{"formula": "Ti2Mo2C3", "sg": "C2/m", "case": "(001) surface, ending in Mo over C", "xc": "r²SCAN", "surface energy σ [J/m2]": 2.58}
{"formula": "Lu2Sn2O7", "sg": "Fd-3m", "case": "Ce on Lu's site, in the growth that favours it most", "xc": "r2SCAN with HSE06 band edges", "remark": "further charges may be stable", "defect formation energy at mid-gap [eV]": -0.42}
{"formula": "trizinc diborate", "sg": "P-1, #2", "case": "(110) face, top layer ZnO, then ZnO2", "xc": "r²SCAN", "occupied surface-state level above the bulk VBM [eV]": 0.65, "mean of the two principal surface stresses (tension positive) [N/m]": -0.3}
{"formula": "FeCoAl12", "sg": "Amm2, #38", "case": "neutral Co-site vacancy (VCo), in the cobalt-rich limit", "xc": "r²SCAN", "unrelaxed defect formation energy [eV]": 2.63, "net moment change [Bohr magnetons]": 0.0}